Simulation summary

## LaPdCuAl (R3m)
r²SCAN results
interband contribution to ε_2 at 3 eV: 9.8
interband contribution to ε_2 at 5 eV: 7.8

## ZrAgGa (P6̄2m, No. 189)
r²SCAN results
interband contribution to ε_2 at 0.5 eV: 46
interband contribution to ε_2 at 0.75 eV: 35
interband contribution to ε_2 at 1 eV: 31
interband contribution to ε_2 at 1.25 eV: 30
interband contribution to ε_2 at 1.5 eV: 28
interband contribution to ε_2 at 2 eV: 23

## V₁₅Ru (Pm3̄m, No. 221)
r²SCAN results
interband contribution to ε_2 at 0.5 eV: 56
interband contribution to ε_2 at 0.75 eV: 24
interband contribution to ε_2 at 1 eV: 21
interband contribution to ε_2 at 1.25 eV: 20
interband contribution to ε_2 at 1.5 eV: 23
interband contribution to ε_2 at 2 eV: 24

## SrAuZn₂Al (I4mm, No. 107)
r²SCAN results
interband contribution to ε_2 at 0.5 eV: 37
interband contribution to ε_2 at 0.75 eV: 29
interband contribution to ε_2 at 1 eV: 40
interband contribution to ε_2 at 1.25 eV: 43
interband contribution to ε_2 at 1.5 eV: 31
interband contribution to ε_2 at 2 eV: 17

## Mg2CuGa (Cmcm)
r²SCAN results
interband contribution to ε_2 at 0.5 eV: 75
interband contribution to ε_2 at 0.75 eV: 49
interband contribution to ε_2 at 1 eV: 39
interband contribution to ε_2 at 1.25 eV: 46
interband contribution to ε_2 at 1.5 eV: 37
interband contribution to ε_2 at 2 eV: 22

## Ti₆AuAs₂ (P6̄2m, No. 189)
r²SCAN results
interband contribution to ε_2 at 3 eV: 17
interband contribution to ε_2 at 5 eV: 7.0

## Rh4PdPt2 (R-3m)
r²SCAN results
interband contribution to ε_2 at 3 eV: 13
interband contribution to ε_2 at 5 eV: 4.0

## YNi₄Sn (F4̄3m, No. 216)
r²SCAN results
interband contribution to ε_2 at 0.5 eV: 74
interband contribution to ε_2 at 0.75 eV: 43
interband contribution to ε_2 at 1 eV: 37
interband contribution to ε_2 at 1.25 eV: 33
interband contribution to ε_2 at 1.5 eV: 16
interband contribution to ε_2 at 2 eV: 20

## Mg₃Pt₁₂Cu (P4/mmm, No. 123)
r²SCAN results
interband contribution to ε_2 at 0.5 eV: 70
interband contribution to ε_2 at 0.75 eV: 51
interband contribution to ε_2 at 1 eV: 54
interband contribution to ε_2 at 1.25 eV: 38
interband contribution to ε_2 at 1.5 eV: 29
interband contribution to ε_2 at 2 eV: 21

## Y₂Ni₂Ga₇Ge (I4mm, No. 107)
r²SCAN results
interband contribution to ε_2 at 3 eV: 18
interband contribution to ε_2 at 5 eV: 7.7

## Ti₅Ta₅P₆ (Amm2, No. 38)
r²SCAN results
interband contribution to ε_2 at 0.5 eV: 84
interband contribution to ε_2 at 0.75 eV: 58
interband contribution to ε_2 at 1 eV: 49
interband contribution to ε_2 at 1.25 eV: 40
interband contribution to ε_2 at 1.5 eV: 31
interband contribution to ε_2 at 2 eV: 26

## Nb₃NiAl₃Si₂ (P6̄2m, No. 189)
r²SCAN results
interband contribution to ε_2 at 0.5 eV: 63
interband contribution to ε_2 at 0.75 eV: 48
interband contribution to ε_2 at 1 eV: 29
interband contribution to ε_2 at 1.25 eV: 32
interband contribution to ε_2 at 1.5 eV: 49
interband contribution to ε_2 at 2 eV: 16

## CaY₂CBi (P4/mmm, No. 123)
r²SCAN results
interband contribution to ε_2 at 3 eV: 11
interband contribution to ε_2 at 5 eV: 9.5

## CsAu3Si (C2/m)
r²SCAN results
interband contribution to ε_2 at 0.5 eV: 17
interband contribution to ε_2 at 0.75 eV: 10
interband contribution to ε_2 at 1 eV: 9.5
interband contribution to ε_2 at 1.25 eV: 15
interband contribution to ε_2 at 1.5 eV: 12
interband contribution to ε_2 at 2 eV: 8.2

## MnPd₂Ag (P4/mmm, No. 123)
r²SCAN results
interband contribution to ε_2 at 3 eV: 13
interband contribution to ε_2 at 5 eV: 5.2

## LaPdPt₂Ga₂ (Cmmm, No. 65)
r²SCAN results
interband contribution to ε_2 at 3 eV: 7.9
interband contribution to ε_2 at 5 eV: 10

## RhPt2Au (P4/mmm)
r²SCAN results
interband contribution to ε_2 at 3 eV: 12
interband contribution to ε_2 at 5 eV: 4.7

## Sr₃Ni₄As₄ (Immm, No. 71)
r²SCAN results
interband contribution to ε_2 at 3 eV: 5.2
interband contribution to ε_2 at 5 eV: 6.8

## Pt₂Si₃ (P6₃/mmc, No. 194)
r²SCAN results
interband contribution to ε_2 at 3 eV: 12
interband contribution to ε_2 at 5 eV: 7.3

## Pd₆Ge₂P (P6̄2m, No. 189)
r²SCAN results
interband contribution to ε_2 at 0.5 eV: 28
interband contribution to ε_2 at 0.75 eV: 24
interband contribution to ε_2 at 1 eV: 22
interband contribution to ε_2 at 1.25 eV: 27
interband contribution to ε_2 at 1.5 eV: 28
interband contribution to ε_2 at 2 eV: 29

## ZrRhSi (P21/m)
r²SCAN results
interband contribution to ε_2 at 0.5 eV: 43
interband contribution to ε_2 at 0.75 eV: 32
interband contribution to ε_2 at 1 eV: 24
interband contribution to ε_2 at 1.25 eV: 21
interband contribution to ε_2 at 1.5 eV: 23
interband contribution to ε_2 at 2 eV: 23

## Y₈Pt₃PTe₄ (R3̄m, No. 166)
r2SCAN+rVV10 results
interband contribution to ε_2 at 3 eV: 10
interband contribution to ε_2 at 5 eV: 8.8

## SrZr₂Se₄ (Cmcm, No. 63)
r2SCAN+rVV10 results
interband contribution to ε_2 at 3 eV: 7.3
interband contribution to ε_2 at 5 eV: 8.2

## Sc₅P₄S (I4/m, No. 87)
r²SCAN results
interband contribution to ε_2 at 3 eV: 11
interband contribution to ε_2 at 5 eV: 9.0

## BaCu4Ge2 (Cmmm)
r²SCAN results
interband contribution to ε_2 at 3 eV: 8.0
interband contribution to ε_2 at 5 eV: 6.7

## Sr₂ZnPtO₆ (R3̄, No. 148)
r²SCAN results
interband contribution to ε_2 at 3 eV: 1.2
interband contribution to ε_2 at 5 eV: 3.9

## MnPtCuZn (F4̄3m, No. 216)
r²SCAN results
interband contribution to ε_2 at 0.5 eV: 72
interband contribution to ε_2 at 0.75 eV: 63
interband contribution to ε_2 at 1 eV: 44
interband contribution to ε_2 at 1.25 eV: 28
interband contribution to ε_2 at 1.5 eV: 18
interband contribution to ε_2 at 2 eV: 17

## ordered CaIrIn₁.₅Ga₀.₅ (Cm, No. 8)
r²SCAN results
interband contribution to ε_2 at 3 eV: 13
interband contribution to ε_2 at 5 eV: 5.6

## LuFe₂Si₂ (I4/mmm, No. 139)
r²SCAN results
interband contribution to ε_2 at 3 eV: 11
interband contribution to ε_2 at 5 eV: 8.5

## ordered LaGe₀.₅Si₁.₅ (Pmm2, No. 25)
r²SCAN results
interband contribution to ε_2 at 0.5 eV: 66
interband contribution to ε_2 at 0.75 eV: 43
interband contribution to ε_2 at 1 eV: 39
interband contribution to ε_2 at 1.25 eV: 31
interband contribution to ε_2 at 1.5 eV: 25
interband contribution to ε_2 at 2 eV: 15

## PrOs2 (P63/mmc)
r²SCAN results
interband contribution to ε_2 at 0.5 eV: 65
interband contribution to ε_2 at 0.75 eV: 69
interband contribution to ε_2 at 1 eV: 53
interband contribution to ε_2 at 1.25 eV: 43
interband contribution to ε_2 at 1.5 eV: 40
interband contribution to ε_2 at 2 eV: 34

## Zr5SnSi2 (I4/mcm)
r²SCAN results
interband contribution to ε_2 at 3 eV: 12
interband contribution to ε_2 at 5 eV: 9.3